Task: estimate the DFT-PBEsol result for the (11-20) surface plane of Ge<sub>2</sub>SbV (R3m, rhombohedral) (film thickness 3.6 Å).
Answer: E<sub>surf</sub> 0.8 J/m^2

Q: What does DFT-PBEsol give for the (11-20) surface of MgAl7 (R-3m) (7.2 Å film) (remark: doubtful)?
A: The density of electronic states g(E) within roughly 0.2 eV on either side of the Fermi level is 0.441 states/eV per atom.